Computed values

| Compound | System | Functional | Remark | Result |
|---|---|---|---|---|
| glassy Ge21Sb13Te66 | - | r²SCAN+rVV10 | a learned potential made the glass; this method failed its lab check; its conductivities tend to be low | Allen–Feldman thermal conductivity κAF at T = 600 K 0.140 W m-1 K-1 |
| glassy Al25Hf12.5O62.5 (at.%) | calcium interstitial, mean of the individual site values | r²SCAN | the same calculation in HSE06 failed its lab check; a learned potential made the glass | charge-state transition level (2+/1+) referenced to the VBM 3.92 eV; charge-state transition level (1+/0) referenced to the VBM 3.95 eV; charge-state transition level (2+/0) referenced to the VBM 3.94 eV |
| glassy Ge8Sb24S68 | - | r²SCAN with HSE06's shift | a learned potential made the glass; this method failed a lab check: Tauc gap, between like materials | computed Tauc band gap 2.025 eV |
| glassy (HfO2)0.636(ZrO2)0.227(La2O3)0.108(Y2O3)0.028 | - | r²SCAN+rVV10 | a learned potential made the glass | density ρ 7.835 g cm⁻³; E 124.959 GPa; mean cation coordination number 6.568; mean bond length 2.209 angstrom; formation energy -3.737 eV per atom |
| melt-quenched amorphous W74B26 | - | r²SCAN | a learned potential made the glass; not converged | thermopower at room temperature -2.5 uV/K |
| glassy Zn20Sn20O60 (at.%) | aluminum-on-zinc substitution, site-mean value, Fermi energy at the valence band edge, chemical potentials from face-centered cubic aluminum and hexagonal close-packed zinc | r²SCAN | the same calculation in HSE06 failed its lab check; a learned potential made the glass | ΔEf (charge state +1) -5.06 eV |
| glassy (HfO2)0.71(MgO)0.197(Al2O3)0.093 | - | r²SCAN+rVV10 | a learned potential made the glass; this method failed its lab check; its conductivities tend to be low | harmonic Allen-Feldman heat conductivity at room temperature 0.836 W m-1 K-1; thermal diffusivity α at room temperature 0.324 mm²/s |
| glassy Zr0.85Ba0.15O1.345N0.336 | - | r²SCAN+rVV10 | a learned potential made the glass | clamped-ion relative permittivity 5.10; static dielectric constant (electronic + ionic) 25.4 |
| glassy (TiO2)0.604(Al2O3)0.183(ZrO2)0.213 | - | r²SCAN+rVV10 | a learned potential made the glass | k_min(300 K) in the Cahill-Pohl model 1.3 W m-1 K-1; high-temperature limit of the Cahill-Pohl minimum thermal conductivity 1.5 W m-1 K-1; longitudinal wave velocity 6.81 km/s; shear wave velocity 3.55 km/s |
| glassy (Ta2O5)0.443(GeO2)0.473(Al2O3)0.084 | - | r²SCAN+rVV10 | a learned potential made the glass; this method failed its lab check; its conductivities tend to be low | Allen–Feldman thermal conductivity κAF at T = 100 K 0.341 W m-1 K-1; Allen–Feldman thermal conductivity κAF at T = 150 K 0.454 W m-1 K-1; Allen–Feldman thermal conductivity κAF at T = 200 K 0.534 W m-1 K-1; Allen–Feldman thermal conductivity κAF at T = 250 K 0.593 W m-1 K-1; Allen–Feldman thermal conductivity κAF at T = 400 K 0.698 W m-1 K-1; Allen–Feldman thermal conductivity κAF at T = 500 K 0.733 W m-1 K-1 |
| glassy (HfO2)0.595(TiO2)0.324(Y2O3)0.081 | - | r²SCAN+rVV10 | a learned potential made the glass | harmonic heat capacity at 100 K 0.141 J g⁻¹ K⁻¹; harmonic heat capacity at 150 K 0.215 J g⁻¹ K⁻¹; harmonic heat capacity at 200 K 0.274 J g⁻¹ K⁻¹; harmonic heat capacity at 250 K 0.318 J g⁻¹ K⁻¹; harmonic heat capacity at room temperature 0.350 J g⁻¹ K⁻¹; harmonic heat capacity at 400 K 0.391 J g⁻¹ K⁻¹ |
| glassy Ge10Sb29Se61 | - | r²SCAN+rVV10 | a learned potential made the glass; this method failed its lab check; its conductivities tend to be low | harmonic Allen-Feldman heat conductivity at room temperature 0.161 W m-1 K-1; thermal diffusivity α at room temperature 0.124 mm²/s |
| amorphous Mg70Cu30 | - | r²SCAN | a learned potential made the glass; this method failed its lab check | total thermal conductivity λ at T = 100 K 4.38 W m-1 K-1; total thermal conductivity λ at T = 150 K 6.27 W m-1 K-1; total thermal conductivity λ at T = 200 K 8.01 W m-1 K-1; total thermal conductivity λ at T = 250 K 9.69 W m-1 K-1; total thermal conductivity λ at T = 400 K 14.9 W m-1 K-1; total thermal conductivity λ at T = 500 K 18.9 W m-1 K-1 |
| glassy Si55C12N28H5 (at.%, density 2.424 g/cm³) | - | r²SCAN+rVV10 | a learned potential made the glass | average Born effective charge of C -2.56 e; average Born effective charge of H -0.54 e; average Born effective charge of N -2.98 e; average Born effective charge of Si 2.10 e |
| glassy (HfO2)0.439(ZrO2)0.341(Y2O3)0.122(Sc2O3)0.098 | - | r²SCAN+rVV10 | a learned potential made the glass | harmonic heat capacity at 100 K 0.151 J g⁻¹ K⁻¹; harmonic heat capacity at 150 K 0.233 J g⁻¹ K⁻¹; harmonic heat capacity at 200 K 0.296 J g⁻¹ K⁻¹; harmonic heat capacity at 250 K 0.343 J g⁻¹ K⁻¹; harmonic heat capacity at room temperature 0.376 J g⁻¹ K⁻¹; harmonic heat capacity at 400 K 0.417 J g⁻¹ K⁻¹ |
| glassy Zr16.67Si16.67O66.67 (at.%) | germanium-on-silicon substitution, mean of the individual site values | r²SCAN | the same calculation in HSE06 failed its lab check; a learned potential made the glass | charge-state transition level (1+/0) referenced to the VBM 0.10 eV; charge-state transition level (0/1-) referenced to the VBM 4.11 eV; charge-state transition level (1-/2-) referenced to the VBM 2.58 eV; charge-state transition level (0/2-) referenced to the VBM 3.35 eV |